DFT results

| Compound | Space group | System | Theory | Remark | Result |
|---|---|---|---|---|---|
| Bi2O2ClBr | P4mm | sheet, 1 layer | r²SCAN+rVV10 | doubtful | harmonic mean of the directional hole effective masses 1.075 m_0 |
| CoIrSb2P2 | Pc | - | AK13 | - | harmonic mean of the directional hole effective masses 0.421 m_0 |
| cubic NbGaF₆ | Fm-3m | - | DFT (LDA) | - | harmonic mean of the directional hole effective masses 0.857 m_0 |
| Lu6IrO12 | R-3 | - | HISS | - | harmonic mean of the directional hole effective masses 2.127 m_0; largest on-site spin moment 1.594 μ_B |
| Li2Cu6ZrTiTe8 | F-43m | - | DFT (PBEsol) | - | harmonic mean of the directional hole effective masses 0.419 m_0; highest phonon frequency at q = 0 for the cell used in the calculation 374.9 cm⁻¹; 50th-percentile optical transition energy 3.519 eV; energy of mixing ΔE_mix (reference states: LiCu₃TiTe₄ and LiCu₃ZrTe₄, both in space group P-43m) 0.989 meV per atom |
| trigonal BaCa₂MgSn₂O₈ | P-3 | - | DFT (LDA) | doubtful | harmonic mean of the directional hole effective masses 2.048 m_0 |
| Sr2Mg3CdSb2Bi2 | Cm | - | DFT (PBEsol) | - | harmonic mean of the directional hole effective masses 0.152 m_0; energy of mixing ΔE_mix (reference states: SrMg₂SbBi and SrCd₂SbBi, both in space group P3m1) -2.671 meV per atom |
| monoclinic In₂SnBr₂I₂ | C2/m | - | DFT (r2SCAN) | doubtful | harmonic mean of the directional hole effective masses 0.764 m_0 |
| orthorhombic hafnium molybdate | Pmn2₁ | - | DFT (r2SCAN) | - | harmonic mean of the directional hole effective masses 2.784 m_0 |
| tetragonal Rb₂ScAlF₄Cl₄ | I4/mmm | - | r²SCAN+rVV10 | - | harmonic mean of the directional hole effective masses 1.658 m_0 |
| monoclinic BaSeAsPO₈ | Cm | - | DFT (r2SCAN) | doubtful | harmonic mean of the directional hole effective masses 2.947 m_0 |
| GaAlSeS | P3m1 | sheet, 1 layer | r²SCAN+D3(BJ) | - | harmonic mean of the directional hole effective masses 0.279 m_0 |
| Sb3As5Se12 | Pm | - | rev-vdW-DF2 | - | harmonic mean of the directional hole effective masses 0.432 m_0; energy of mixing ΔE_mix (reference states: Sb₂Se₃ and As₂Se₃, both in space group Pnma) 12.33 meV per atom |
| KLi2F3 | I4/mmm | - | DFT (LDA) | - | harmonic mean of the directional hole effective masses 2.027 m_0 |
| FrGaS2 | C2/c | - | DFT (PBEsol) | - | harmonic mean of the directional hole effective masses 2.300 m_0 |
| InGaAlP3 | Cmc21 | - | DFT (PBEsol) | - | harmonic mean of the directional hole effective masses 0.294 m_0; G_H 41.45 GPa; Young's modulus (Voigt–Reuss–Hill average) 105.8 GPa; ν_H 0.276; empirically estimated Vickers hardness 6.259 GPa |